DFT results

F-43m AlP containing 3.8×10²⁰ cm⁻³ of Ge_P defects (1.56% of P sites), without spin-orbit coupling, r2SCAN cell size and shape kept as before doping, periodically spaced neutral dopants, local point group 3m / LAK on r2SCAN geometries (remark: not checked against measurements; another form is close in energy, and other methods may prefer it; the valence band edge is ill-defined) / computed mean energy of the lowest minority-spin Ge p level in the gap (above the valence band edge) 0.15 eV / computed bottom of the lowest minority-spin Ge p level in the gap (above the valence band edge) 0.04 eV / computed top of the lowest minority-spin Ge p level in the gap (above the valence band edge) 0.30 eV / filling of the lowest minority-spin Ge p level in the gap 100 % / share on Ge of the lowest minority-spin Ge p level in the gap 29 %